DFT results

1. FeIr (P-6m2): r2SCAN enthalpy of formation -0.09 eV/atom